optB88-vdW//r2SCAN+rVV10 gives the reaction O-H* + MoO2Cl2 → O-MoO2Cl* + HCl at a full inhibitor layer of trimethoxy(propyl)silane (bound by Si(nPr)(OMe)3 + H* → SiC5H13O2* + CH4O; 0.7 per nm²) on model SiOCH: methylated a-SiO₂, 2.8 Si-CH₃ nm⁻², 1.4 OH nm⁻² (1.45 nm² surface unit cell) (remark: not checked against measurements; one patch of a glass that a learned potential made; the slab may have a lower form) a transition-state energy (relative to the separated reactants) of 0.47 eV, an activation barrier (from the adsorbed state) of 1.03 eV, a reaction energy (from the separated reactants to the adsorbed products) of -0.21 eV and a reaction energy (from the separated reactants to the separated products) of 0.21 eV.